α-cristobalite SiO$_{2}$ (101) with silanol number α$_{OH}$ = 4.9 nm⁻² (single silanols), C atom (in C12H31MoN4; bonded to N and 3 C; C-N 1.48 Å, C-C 1.52 to 1.53 Å) of the adsorbed product of the step O-H* + Mo(NtBu)2(NMe2)2 → O-Mo(NtBu)(NHtBu)(NMe2)2*, 0.61 nm⁻² coverage
functional: r²SCAN+rVV10
remark: the product may have lower forms
height above the adsorbate-free surface's top heavy atom: 2.3 Å

gas-phase dissociative ionization e⁻ + SnMe2F2 → SnMe2F + F⁺ + 2 e⁻
functional: r²SCAN-D4//ωB97X-D3(BJ)
remark: not checked against measurements
thermochemical threshold energy at 0 K: 22.66 eV

adsorbed Co(CO)$_{3}$(NO) on bare Ir(111), adsorbed without dissociation, 0.98/nm²
functional: rev-vdW-DF2
remark: at best metastable, as a reacted form is lower in r2SCAN+rVV10
shortest bond from adsorbate C to surface Ir: 1.93 Å

orthorhombic nickel monosilicide (NiSi) in #62, suspended (010)-oriented film, 1.17 nm in thickness,, slab of 7 atomic layers, ordered F adlayer (3.5 atoms/nm²) on the top surface
functional: PBEsol on rescaled r²SCAN geometries
remark: not checked against measurements
adsorption energy per F atom (against ½ F2, negative if bound, without zero-point energy): -4.22 eV

gas-phase dissociative electron attachment e⁻ + Si(nBu)Cl3 → SiCl3 + nBu⁻
functional: ωB97M-V//ωB97X-D3(BJ)
remark: not checked against measurements
thermochemical threshold energy at 0 K: 4.01 eV

Sc-doped monoclinic Hf$_{0.5}$Zr$_{0.5}$O$_{2}$ (P21/c) with Sc on 6.25% of cation sites and charge-compensating vacancies on 1.56% of O sites, on a (111) polar-phase template at -1% epitaxial strain, in its own energetically favored orientation, one Hf$_{15}$Zr$_{15}$Sc$_{2}$O$_{63}$ quasirandom configuration
functional: r²SCAN+rVV10
remark: the monoclinic phase is strongly distorted
effective coordination number of Sc: 5.8
mean bond length of Sc: 2.123 Å
effective coordination number of Hf: 6.3
mean bond length of Hf: 2.113 Å
effective coordination number of Zr: 6.3
mean bond length of Zr: 2.128 Å

the reaction CH3C(CH)O* → CH3CCH* + O* on Al/Rh-terminated RhAl(110)
functional: optB88-vdW//rev-vdW-DF2
remark: not checked against measurements
reaction energy (each species adsorbed separately): -0.60 eV

bare, unpassivated (110) RuAl, C atom (bonded to O and S, and to 2 Ru of the surface) of intact adsorbed COS, 1.00 nm⁻² coverage
functional: r²SCAN ΔSCF on r²SCAN+rVV10 geometries
remark: not checked against measurements; at best metastable, as a reacted form is lower
core-level C 1s binding-energy shift (relative to C bonded to O and S in gaseous COS, after adding the adsorbate-free surface's work function): -5.26 eV
initial-state part of the C 1s shift (relative to C bonded to O and S in gaseous COS, after adding the adsorbate-free surface's work function): -0.91 eV
final-state (screening) part of the C 1s shift (relative to C bonded to O and S in gaseous COS, after adding the adsorbate-free surface's work function): -4.35 eV